DFT results

When Al4Te2SeS (P3m1) (at 1 GPa) is calculated with PBE+D3(BJ), the calculated lowest direct band-gap energy E_dir is 1.178 eV. When RuCo2PtSi8 (Pmmm) is calculated with DFT (PBEsol), the atomic volume is 14 Å³/atom.